* MgLa₂FeSe₃S₃ in R3: MACE-MPA-0 (machine-learned potential) modulus of rigidity (Hill average) 11.17 GPa, modulus of elasticity (Hill average) 31.34 GPa, highest zone-center phonon frequency of the computed cell 287.0 cm^-1, MgLa₂FeS₆–MgLa₂FeSe₆ mixing energy (R3̄ endmembers as reference) -1.557 meV/atom, Poisson's ratio νH in the Hill approximation 0.403, polycrystalline P-wave velocity 3.667 km/s
* Mg₂SiSe₄ in Fd3̄m: PET-MAD-S 1.6 (machine-learned potential) formation enthalpy -0.95 eV atom⁻¹